DFT results

Crystal & Symmetry & Functional & Result \\
\hline
Sr3Rh4As4 & I-43m & DFT-r2SCAN & absorptive part of the interband relative permittivity at 0.5 eV 48; absorptive part of the interband relative permittivity at 0.75 eV 24; absorptive part of the interband relative permittivity at 1 eV 21; absorptive part of the interband relative permittivity at 1.25 eV 18; absorptive part of the interband relative permittivity at 1.5 eV 22; absorptive part of the interband relative permittivity at 2 eV 14 \\
La$_{8}$CoRh$_{2}$Cu & P2/m & DFT-r2SCAN & electric field gradient (EFG) V$_{zz}$ at cobalt nuclei -8.63 ×10²¹ V/m²; EFG asymmetry parameter η at the Co site 0.30; absolute value of eQV_zz/h at the cobalt nucleus 87.6 MHz; max. NQR freq. (Co) 18.6 MHz; electric field gradient (EFG) V$_{zz}$ at rhodium nuclei -10.4 ×10²¹ V/m²; EFG asymmetry parameter η at the Rh site 0.96 \\